According to r2SCAN, W2Ni9Pt in No. 139 has a mass per unit volume of 12.96 g/cc, a signed distance to the hull of all other phases (positive above) of 16 meV per atom, a cohesive energy of 5.37 eV per atom and a density of states at the Fermi level of 0.44 per eV per atom.
At the r2SCAN level, Ir2(SeO3)3 in No. 176 shows a mass per unit volume of 5.12 g/cc, a signed distance to the hull of all other phases (positive above) of 112 meV per atom and a cohesive energy of 4.06 eV per atom.
At the r2SCAN level, Ni12Ge4BTe7 in No. 160 shows a mass per unit volume of 7.04 g/cc, a signed distance to the hull of all other phases (positive above) of 115 meV per atom, a cohesive energy of 4.02 eV per atom and a density of states at the Fermi level of 0.46 per eV per atom.
At the r2SCAN level, ScCu4As2 in No. 136 shows a mass per unit volume of 7.37 g/cc, a signed distance to the hull of all other phases (positive above) of 53 meV per atom, a cohesive energy of 4.02 eV per atom and a density of states at the Fermi level of 0.27 per eV per atom.
According to HSEsol, C49 titanium disilicide in No. 63 has a mass per unit volume of 4.20 g/cc and a signed distance to the hull of all other phases (positive above) of -67 meV per atom. Experimentally, it has a density of 3.9 g/cm³ (C49).
According to r²SCAN+rVV10, In5Te in No. 164 has a mass per unit volume of 6.86 g/cc, a cohesive energy of 2.72 eV per atom and a density of states at the Fermi level of 0.42 per eV per atom.
At the r2SCAN level, τ-manganese aluminum in No. 123 shows a mass per unit volume of 4.90 g/cc, a signed distance to the hull of all other phases (positive above) of -66 meV per atom, a cohesive energy of 3.73 eV per atom and a density of states at the Fermi level of 0.36 per eV per atom. Experimentally, MnAl (τ (L1_0), P4/mmm) has a density of 5.2 g/cm³.
At the r2SCAN level, PrNb3O9 in No. 33 shows a mass per unit volume of 5.95 g/cc and a signed distance to the hull of all other phases (positive above) of 7 meV per atom.
According to r2SCAN, Ti9Ni7Ge8 in No. 6 has a mass per unit volume of 7.00 g/cc, a signed distance to the hull of all other phases (positive above) of 88 meV per atom, a cohesive energy of 5.06 eV per atom and a density of states at the Fermi level of 0.46 per eV per atom.
According to r²SCAN+rVV10, Ca4SnAs4 in P21 has a mass per unit volume of 4.08 g/cc and a cohesive energy of 3.84 eV per atom.
According to PBEsol, Nb3Se2S4 in P42/n has a mass per unit volume of 5.03 g/cc, a signed distance to the hull of all other phases (positive above) of 235 meV per atom and a density of states at the Fermi level of 0.50 per eV per atom.
At the r2SCAN level, SrCa2Zr6N9 in No. 12 shows a mass per unit volume of 5.92 g/cc, a signed distance to the hull of all other phases (positive above) of 9 meV per atom, a cohesive energy of 6.40 eV per atom and a density of states at the Fermi level of 0.20 per eV per atom.
According to r2SCAN, Na5SbO5 in C2/c has a mass per unit volume of 3.44 g/cc, a signed distance to the hull of all other phases (positive above) of -10 meV per atom and a cohesive energy of 3.72 eV per atom.
According to r²SCAN+rVV10, AcO in No. 164 has a mass per unit volume of 7.62 g/cc, a signed distance to the hull of all other phases (positive above) of 85 meV per atom, a cohesive energy of 6.31 eV per atom and a density of states at the Fermi level of 0.18 per eV per atom.
According to PBEsol, Mg21Ta10N30 in Cm has a mass per unit volume of 7.17 g/cc, a signed distance to the hull of all other phases (positive above) of 83 meV per atom and a density of states at the Fermi level of 0.12 per eV per atom.
At the r2SCAN level, HoNi2B2 in No. 15 shows a mass per unit volume of 8.53 g/cc, a signed distance to the hull of all other phases (positive above) of -22 meV per atom and a density of states at the Fermi level of 0.44 per eV per atom.
According to r²SCAN+rVV10, Na2CuVSe4 in No. 5 has a mass per unit volume of 4.08 g/cc, a signed distance to the hull of all other phases (positive above) of 18 meV per atom and a cohesive energy of 3.65 eV per atom.
At the r²SCAN+U level, La2MgSnO6 in No. 14 shows a mass per unit volume of 6.61 g/cc and a signed distance to the hull of all other phases (positive above) of -13 meV per atom.
At the r2SCAN level, BaLaY4O8 in No. 31 shows a mass per unit volume of 5.97 g/cc, a signed distance to the hull of all other phases (positive above) of 59 meV per atom, a cohesive energy of 6.80 eV per atom and a density of states at the Fermi level of 0.10 per eV per atom.
At the r²SCAN+rVV10 level, HfPo2 in No. 164 shows a mass per unit volume of 9.97 g/cc, a signed distance to the hull of all other phases (positive above) of -126 meV per atom, a cohesive energy of 4.50 eV per atom and a density of states at the Fermi level of 0.27 per eV per atom.
According to r2SCAN, Na13Nb4O17 in No. 2 has a mass per unit volume of 3.80 g/cc, a signed distance to the hull of all other phases (positive above) of 21 meV per atom and a cohesive energy of 4.93 eV per atom.
At the r2SCAN level, Sc2CoGa in No. 225 shows a mass per unit volume of 5.21 g/cc, a signed distance to the hull of all other phases (positive above) of 20 meV per atom, a cohesive energy of 4.42 eV per atom and a density of states at the Fermi level of 0.37 per eV per atom.
At the r2SCAN level, ZrAgCd in Pnma shows a mass per unit volume of 8.58 g/cc, a cohesive energy of 3.28 eV per atom and a density of states at the Fermi level of 0.527 per eV per atom.
At the r2SCAN level, RbK2PrV2O8 in No. 15 shows a mass per unit volume of 3.60 g/cc.